At the ωB97M-V//ωB97X-D3(BJ) level, the unimolecular gas-phase decomposition of Ir(NH₂) to Ir + NH₂ (remark: not checked against measurements) shows a bond dissociation energy at 0 K of 3.11 eV. According to r²SCAN, the CsCl-type NiAl(110) / 15.5 O atoms per nm² / CsCl-type NiAl(110) junction (listed from the bottom up, close-packed rows parallel) (remark: this method missed its lab check; an idealized interface; the parted faces rebuild; it has moments that may be an artifact; a lower structure may exist) has a W_sep (weakest cleavage plane) of 2.19 J/m^2. According to r2SCAN-D4//ωB97X-D3(BJ), dissociative electron attachment to gas-phase MoOCl(OH) forming OH⁻ and MoOCl (remark: not checked against measurements) has a thermodynamic threshold energy at 0 K of 2.91 eV. At the RPBE//r2SCAN+rVV10 level, the reaction O(surface) + H2S(g) → S(surface) + H2O(g) on rearranged form of bare monoclinic HfO2(001), after replacing 5.7 O per nm² by S (1.05 nm² cell) (remark: not checked against measurements; a rebuilt layer, which a real surface needn't reach) shows a cumulative average reaction energy up to this coverage, starting from zero of 0.11 eV and a mean ΔE_rxn from 2.8 nm⁻² up to this coverage of 0.31 eV. According to optB88-vdW//rev-vdW-DF2, cyclo[C(CH₂CH₃)(SiH₃)CHCHCHCH] adsorbate on the Si-terminated (111) surface of CoSi₂ (remark: the same calculation in rev-vdW-DF2 missed its lab check on binding energies) has a harmonic Gibbs free energy of adsorption at 10 Pa and 200 °C of 0.59 eV, a harmonic Gibbs free energy of adsorption at 10 Pa and 300 °C of 0.85 eV and a harmonic Gibbs free energy of adsorption at 10 Pa and 400 °C of 1.10 eV. At the PBEsol + Boltzmann transport with a constant mean free path level, cubic TlHg₃ (Pm3̄m) (r2SCAN-relaxed structure) (remark: the same calculation in r2SCAN missed its lab check) shows a weak-field ordinary Hall coefficient at 295 K of -6.09 ×10⁻¹⁰ m³/C. According to B2GP-PLYP-D3(BJ)//ωB97X-D3(BJ), the gas-phase dissociative ionization e⁻ + GeMe3(OCH2CF3) → GeMe3 + OCH2CF3⁺ (rearranged) + 2 e⁻ (remark: not checked against measurements) has a thermodynamic threshold energy at 0 K of 12.04 eV. According to DLPNO-CCSD(T)/CBS//B3LYP-D4 plus ωB97M-V/SMD solvation, the reaction of Sn(OH)₃(OGa(OH)₂(H₂O)) with HF in water to yield Ga(OH)₃(H₂O) and SnF(OH)₃ (1 M in pure H2O, no dissociation, no explicit solvent waters) (remark: checked against only a few measurements; the continuum hydrates HF too weakly) has a Gibbs free energy change for the reaction at 25 °C of -21.6 kJ mol⁻¹. According to scalar-relativistic r2SCAN, an isolated pair of neutral Ca and Pd atoms (lowest electronic state found, positive if the Pd end is positive) has a dipole moment with the atoms 0.6 Å apart of -2.84 D, a dipole moment with the atoms 0.7 Å apart of -0.69 D, a dipole moment with the atoms 0.8 Å apart of -0.80 D, a dipole moment with the atoms 0.9 Å apart of -1.98 D, a dipole moment with the atoms 1 Å apart of -3.19 D and a dipole moment with the atoms 1.1 Å apart of -4.18 D. At the HSE level, a pair made of a tin-on-indium substitution and a missing oxygen atom (Sn_In–V_O) in monoclinic ZnGaInO₄ (P2/m) (with cation ordering, the In site having 6 O at 2.19 Å on average and the O site 1 Ga + 3 In at 2.15 Å on average, spin moment 0 μB at charge +3 and 1 μB at charge +2, metastable form taken at charge +2) (remark: one charge is never the lowest (negative U); the pair isn't bound at some charges; one vibration describes it poorly; from an extrapolated curve; such barriers missed their lab check, and real ones can be far lower) shows a classical e⁻ capture barrier (CCD curve crossing, q_initial = +3) of 0.06 eV, a non-radiative electron-capture barrier by Marcus theory, starting from charge state +3 of 0.05 eV and a Marcus hole-capture barrier, q = +2 of 0.49 eV. At the ωB97M-V//r2SCAN+rVV10 with a CCSD(T) cluster correction level, the etch step (*Si)GeH3 + HF(g) → *SiH + GeH3F(g) (HF breaking the last Ge-Si back bond) on Si(111), with one H on each top Si atom (1.15 nm² cell) (remark: r2SCAN+rVV10 missed its lab check on barriers) shows an energy barrier from the adsorbed state of 2.23 eV, a transition-state energy vs. reactants at infinite separation of 2.11 eV and a transition-state energy relative to the adsorbed products of 2.19 eV. At the rev-vdW-DF2 on r2SCAN+rVV10 geometries level, the reaction Si-OH + H2 → Si-H + H2O of one molecule with one Si-OH bond in SiO₂ (amorphous, Si:OH = 6:1, model formula Si₃₆O₇₅H₆) (at one 1.62 Å bond in a linkage with Si–O–H angle 114°, chosen for a low saddle-point energy, nearest neighbours 4 O for the attacked Si and 1 H plus 1 Si for the leaving O) (remark: the same calculation in r2SCAN+rVV10 missed its lab check on reaction energies; the glass is a bond-switching model) shows a reaction energy (relative to the gas-phase molecule and pristine glass, by-product in the gas phase, negative if exothermic) of 1.09 eV. According to r²SCAN, an O atom (bonded to 1 In and 3 Zn; 3.93 Å from the defect) at interstitial H (charge +1; as a hydroxyl; nearest metals Zn at 2.5 Å, Zn at 2.5 Å, Zn at 2.5 Å, In at 2.6 Å and In at 2.7 Å) in In-Ga-Zn oxide (amorphous, 2:1:2 metal atomic ratio) (remark: such values missed their lab check; a learned potential made the glass; the structure isn't a minimum in HSE06) has a ¹⁷O quadrupole coupling constant (C_Q) of -2.72 MHz and a η (EFG) of 0.06. According to HISS, an O vacancy with added 2 H near the interface of amorphous Al2O3 on β-Ga2O3(-201) (1.1 angstroms inside the Al₂O₃ (amorphous) from interface 1) (remark: one site in one model; a lower structure may be missing; includes a wider rearrangement of the stack; not checked against measurements) has an E_bind(2 H) referenced to free atoms, positive for binding, q = +2 for both initial and final states of 5.38 eV and a binding energy (positive if bound) relative to 2 free H atoms (Fermi level at mid-gap of β-Ga2O3) of 5.38 eV. According to HSE06 on r2SCAN geometries, an H atom (neighbours In at 1.88 Å (which has 4 O), In at 1.92 Å (4 O); nearest O at 2.64 and 2.70 Å) at interstitial H (charge -1; as H on metal; nearest metals In at 1.9 Å, In at 1.9 Å, In at 2.8 Å, In at 3.0 Å and In at 3.3 Å) in amorphous ternary oxide containing indium and gallium in a mole ratio of 2 to 1 (remark: such values missed their lab check, which had only other elements; a learned potential made the glass; usually not the lowest form at this charge; includes a lasting rearrangement of the glass) has a nuclear quadrupole coupling constant C_Q of ²H of 0.072 MHz and a η (EFG) of 0.08. At the transition-state theory on optB88-vdW//r2SCAN+rVV10 (no better than guessing on published processes) level, the initial uptake of methoxo(methyl)bis(methylcyclopentadienyl)hafnium after the inhibitor trimethoxy(propyl)silane (100 Pa; a layer with a one-molecule gap in each cell wherever it stays) on clean Cu(111) surface versus an a-SiO₂ surface with 4.1 OH groups per nm² (precursor partial pressure 10 Pa) (remark: r2SCAN+rVV10 missed its lab check on sticking probabilities; first steps on ideal surfaces, not a film's selectivity; one patch of a glass that a learned potential made; the limits are for a further step that takes 1 s or no time; the reference surface relaxed to a lower form; the slab has a lower form; this approach missed its lab check on selectivity; uptake on Cu(111) may be too high) shows a lower limit of the common logarithm of the Cu(111)-to-SiO₂ uptake-rate ratio at 150 °C of -10.3, a lower limit of the common logarithm of the Cu(111)-to-SiO₂ uptake-rate ratio at 250 °C of -3.5, a lower limit of the common logarithm of the Cu(111)-to-SiO₂ uptake-rate ratio at 350 °C of -2.8, an orders of magnitude by which uptake on Cu(111) is faster than on SiO₂ at 150 °C, upper limit of -2.1, an orders of magnitude by which uptake on Cu(111) is faster than on SiO₂ at 250 °C, upper limit of 3.1 and an orders of magnitude by which uptake on Cu(111) is faster than on SiO₂ at 350 °C, upper limit of 2.8. According to DD-PBE0 on HSE06 geometries, an arsenic-on-zinc substitution (As_Zn) in wurtzite ZnO (P6₃mc) (charge +2, spin 1/2, about C3v symmetry, nucleus: Zn with 4 O at 1.96 to 2.03 Å, 5.13 Å from the atom with the most spin) (remark: this charge is never the stable one) has a ⁶⁷Zn quadrupolar coupling constant CQ of 10.5 MHz and an atomic spin population (Voronoi partitioning) of 0.002 electrons. According to HSE, C on O's site in MgO (Fm-3m) (remark: the host's gap may be too narrow) has an E(+/4+) - E_VBM of 1.80 eV, an E_CBM - E(+/4+) of 4.74 eV, an E(0/+) - E_VBM of 2.45 eV, an E_CBM - E(0/+) of 4.09 eV, an E(−/0) - E_VBM of 3.73 eV and an E_CBM - E(−/0) of 2.81 eV. At the LAK + Boltzmann transport with a constant mean free path level, tetragonal VHfSi (P4/nmm) (r2SCAN-relaxed structure) (remark: not checked against measurements) shows an orbital MR (B ⊥ I, Bλ = 100 T nm, three-axis average) of 1.0 %, an orbital MR (B ⊥ I, Bλ = 1000 T nm, three-axis average) of 26 %, a longitudinal orbital magnetoresistance Δρ/ρ at Bℓ = 100 T nm, averaged over three axes of 0.23 % and a longitudinal orbital magnetoresistance Δρ/ρ at Bℓ = 1000 T nm, averaged over three axes of 5.9 %. According to r²SCAN, polar orthorhombic (Pca21) Hf0.5Zr0.5O2 with Ca on 6.25% of the cation sites and Nb on 12.5% of the cation sites (stress-free, one quasi-random Hf13Zr13Nb4Ca2O64 cell, single domain, axis 1 the long one and 3 along the polarization as counted from fluorite) (remark: not checked against measurements) has an elastic constant C11 of 323 GPa, an elastic constant C22 of 370 GPa, an elastic constant C33 of 361 GPa, an elastic constant C23 of 121 GPa, an elastic constant C13 of 92 GPa and an elastic constant C12 of 122 GPa. According to PBEsol on HSE06 geometries, a vacancy of O in α-quartz SiO2 (P3221) (charge +1, spin 1/2, about C1 symmetry, nucleus: Si with 3 O at 1.62 Å, with the most spin) (remark: this charge is never the stable one; the isotropic part lacks core polarization) has a ²⁹Si Fermi contact term of -1141 MHz and an anisotropic ²⁹Si hyperfine constant b (A∥ = a + 2b) of -53.9 MHz. At the r2SCAN+rVV10 level, an inhibitor layer of methanesulfonic acid (bound by MeSO3H → CH3SO3* + ½ H2) on clean Mo(110) (A = 1.54 nm², θ = 0.7 molecules nm⁻²) shows a work function Φ of 3.90 eV. According to r²SCAN, a lanthanum-on-silicon substitution (La_Si) in 3C-SiC (F4̄3m) (q = -1) has a diagonal element of the isotropic on-site force-constant matrix of La of 20.0 eV/Å². According to HSE, polar orthorhombic (Pca21) Hf0.5Zr0.5O2 with Pb on 9.38% of the cation sites and compensating vacancies on 4.69% of the O sites (stress-free, one quasi-random Zr15Hf14Pb3O61 cell) (remark: not checked against measurements) has a unit-cell parameter a of 5.313 Å, a lattice parameter b of 5.050 Å and a c of 5.141 Å.